Simulation summary

Formula  Space group  Case  Functional  Remark  Result
rhombohedral CaPS3  #148  +4.5% uniaxial strain along [1-100], other dimensions held  rev-vdW-DF2  -  strain energy 9.746 meV per atom; uniaxial stress (tension positive) 2.855 GPa
cubic BaTiO3  Pm-3m  -0.8% biaxial strain in the (001) plane  PET-MAD-S 1.6 (machine-learned potential)  -  strain energy 1.750 meV per atom; half-trace of the in-plane stress tensor (compression negative) -2.787 GPa
monoclinic ordered Zn0.2Cd0.2Hg0.6S0.4Te0.6  #6  +1% biaxial strain in the (001) plane  r2SCAN meta-GGA  -  strain energy 1.386 meV per atom; half-trace of the in-plane stress tensor (compression negative) 0.786 GPa
CaV2O6  C2/m  +2.4% biaxial strain in the (001) plane, other dimensions held  SevenNet-0 (machine-learned potential)  doubtful: it relaxed to a cell whose proportions differ from the given one's by over 8%  strain energy 8.714 meV per atom; half-trace of the in-plane stress tensor (compression negative) 3.469 GPa
trigonal CaCsSbCl6  #149  -0.5% biaxial strain in the (0001) plane  MACE-MPA-0 (machine-learned potential)  -  strain energy 0.159 meV per atom; half-trace of the in-plane stress tensor (compression negative) -0.129 GPa
tetragonal Ag3Au4Pd  #139  +2.4% biaxial strain in the (001) plane  EAM (force field)  -  strain energy 5.518 meV per atom; half-trace of the in-plane stress tensor (compression negative) 2.050 GPa
Y4SeTe5  C2/m  +2.4% biaxial strain in the (010) plane, other dimensions held  MACE-MPA-0 (machine-learned potential)  -  strain energy 8.227 meV per atom; half-trace of the in-plane stress tensor (compression negative) 1.502 GPa
La2InO2  I4/mmm  +1.6% biaxial strain in the (001) plane  GGA-PBEsol  -  strain energy 3.034 meV per atom; half-trace of the in-plane stress tensor (compression negative) 1.325 GPa
orthorhombic Ag2GeSSe2  #36  -2.4% biaxial strain in the (001) plane  PET-OMAD-S (machine-learned potential)  -  strain energy 7.295 meV per atom; half-trace of the in-plane stress tensor (compression negative) -2.141 GPa
open-framework Si (Si24)  Cmcm  +3.38% shear strain between [010] and [100]  SCC-DFTB (tight binding)  -  strain energy 4.030 meV per atom; shearing stress 1.736 GPa
monoclinic CuCsAs  #12  -0.5% biaxial strain in the (100) plane  r2SCAN meta-GGA  doubtful: the k-mesh, or the interpolation on it, may be too coarse  strain energy 0.416 meV per atom; half-trace of the in-plane stress tensor (compression negative) -0.319 GPa
orthorhombic Al2Cr3B2  #65  +1% biaxial strain in the (001) plane  PET-OMat-S (machine-learned potential)  not the ground state  strain energy 2.489 meV per atom; half-trace of the in-plane stress tensor (compression negative) 3.573 GPa
monoclinic TaCd2N3  #12  +0.8% uniaxial strain along [100]  PET-OMAD-S (machine-learned potential)  -  strain energy 0.523 meV per atom; uniaxial stress (tension positive) 1.692 GPa
CF5NS2  P-1  +2% biaxial strain in the (100) plane  r2SCAN+D3(BJ)  -  strain energy -0.267 meV per atom; half-trace of the in-plane stress tensor (compression negative) 0.391 GPa
tetragonal ordered Al0.5Ga0.5Te  #129  -1.5% biaxial strain in the (001) plane, other dimensions held  r2SCAN meta-GGA  -  strain energy 4.798 meV per atom; half-trace of the in-plane stress tensor (compression negative) -2.254 GPa
orthorhombic In5GaAs3Sb3  #25  +1.2% uniaxial strain along [100]  r2SCAN meta-GGA  -  strain energy 0.981 meV per atom; uniaxial stress (tension positive) 0.848 GPa